Computed values

| Crystal | Space group | System | Functional | Remark | Result |
|---|---|---|---|---|---|
| Cd2Mg2S3Se | R3m, #160 | - | PET-OMat-S (machine-learned potential) | - | atomic volume 25.5 Å³ per atom |
| SnYLa5SiC2 | Immm, #71 | - | vdW-DF3-opt1 | - | electronic density of states near the Fermi level (within about 0.4 eV) 0.529 states/eV per atom |
| Al5ScN6 | P3m1, #156 | - | GGA-PBEsol | without LO-TO splitting | ω_max(Γ) 829 1/cm |
| YSc4 | I4/mmm | - | MVS | - | electronic density of states near the Fermi level (within about 0.2 eV) 1.693 states/eV per atom |
| orthorhombic LaYO3 | Pnma | at 9 GPa | HSE | - | computed smallest valence-to-conduction band gap at the same k-point 6.383 eV |
| TiAl2 | Pmmn | - | optB88-vdW | - | computed Eg 0.00 eV |
| Cd3Pb2S3Te2 | R3m, #160 | - | LDA | - | atomic volume 30.8 Å³ per atom |
| AuCu4Hf | F-43m, #216 | - | GGA-PBEsol | - | intraband plasma frequency ωp (isotropic average) 4.405 eV; bulk resistivity × MFP, directional mean 10.70 10⁻¹⁶ Ω m²; Hill-averaged Poisson ratio 0.307; isotropic aggregate VP 4.666 km/s; shear sound speed (polycrystalline) 2.462 km/s; Debye temperature ΘD from the average sound velocity 344.7 K |
| GaAl4CuO8 | R3m, #160 | - | TM | - | atomic volume 9.5 Å³ per atom |
| Al6TaV | P4/mmm, #123 | - | MS-PBEl | - | atomic volume 15.3 Å³ per atom |
| MgInBr2Cl | P4/mmm | +3% uniaxial strain along [110], other dimensions held | HSE | - | lowest optical-branch frequency at the BZ center (negative for an imaginary mode) -32.80 1/cm |
| Zr5Te | C2/m | - | r²SCAN | - | lowest optical-branch frequency at the BZ center (negative for an imaginary mode) 70.24 1/cm |
| Fr4SeS5 | Cm, #8 | - | PBEsol+SOC | doubtful: it includes the strain energy of another functional's geometry | formation energy from the elements -0.79 eV per atom |
| LaSc4P4As | Imm2 | - | r²SCAN | - | formation energy from the elements -1.64 eV per atom |
| Bi4GaIn3 | I-42m, #121 | - | GGA-PBEsol | - | stiffness matrix element C33 50.59 GPa; stiffness matrix element C44 20.41 GPa; Hill-averaged Poisson ratio 0.318; isotropic aggregate VP 2.844 km/s; shear sound speed (polycrystalline) 1.468 km/s; Debye temperature ΘD from the average sound velocity 147.8 K |
| NiRuMo2 | Cmmm, #65 | - | BLYP | - | computed Eg 0.00 eV |
| Zn2Ni3Ca | P6/mmm, #191 | - | PET-OMat-S (machine-learned potential) | - | atomic volume 15.0 Å³ per atom |
| theta-Al2O3 | - | -0.5% uniaxial strain along [010] | r²SCAN | - | strain energy 0.275 meV/atom; uniaxial stress (tension positive) -1.893 GPa |
| Ti3Ru3GeSi2 | P-62m | - | HSE | doubtful: it includes the strain energy of another functional's geometry | formation energy from the elements -0.88 eV per atom |
| K2PdClBr3 | Amm2 | - | r²SCAN+SOC | - | formation energy from the elements -1.49 eV per atom |
| V6CN2 | P312 | - | HSE | - | atomic volume 10.2 Å³ per atom |
| Al3Ga2PAs4 | R3m, #160 | - | B3LYP | - | computed Eg 2.03 eV |
| PtNiAl2 | Fm-3m | - | GGA-PBEsol | - | B0 188 GPa |
| Sr4SbBiO | I4mm, #107 | on the lattice of Ba4SbBiO | GGA-PBEsol | without LO-TO splitting | ω_max(Γ) 291 1/cm |
| In2ZrHf3 | P-3m1, #164 | - | HSE | - | B0 110 GPa |
| VMgNaO4 | Cmcm, #63 | - | PET-OMAD-S (machine-learned potential) | - | Voigt–Reuss–Hill shear modulus 46.13 GPa; VRH-averaged elastic modulus E 118.2 GPa; Hill-averaged Poisson ratio 0.281; isotropic aggregate VP 6.839 km/s; shear sound speed (polycrystalline) 3.776 km/s; Debye temperature ΘD from the average sound velocity 548.8 K |
| Ga2SiTe | I-42d, #122 | - | HSE | - | computed smallest valence-to-conduction band gap at the same k-point 1.580 eV |
| La2AsTe | P4/mmm, #123 | - | PET-OMat-S (machine-learned potential) | without LO-TO splitting | ω_max(Γ) 169 1/cm |
| BaSr7Sn16 | Pm | - | r²SCAN | - | Voigt–Reuss–Hill shear modulus 14.75 GPa; VRH-averaged elastic modulus E 37.01 GPa; ω_max(Γ) of the simulation cell 194.5 1/cm; excess enthalpy over a mechanical mixture of Pnma BaSn2 and Pnma SrSn2 9.156 meV/atom; Hill-averaged Poisson ratio 0.254; isotropic aggregate VP 2.881 km/s |
| CaCdSn | P63mc | - | r²SCAN | - | lowest optical-branch frequency at the BZ center (negative for an imaginary mode) 71.77 1/cm |
| Mg4BeS4Te | R3m, #160 | - | evGW0@r²SCAN | - | computed smallest valence-to-conduction band gap at the same k-point 2.830 eV |
| Cs2O8IBr | I-4m2, #119 | +1% biaxial strain in the (001) plane | PET-OMat-S+D3(BJ) (machine-learned potential) | - | atomic volume 21.9 Å³ per atom |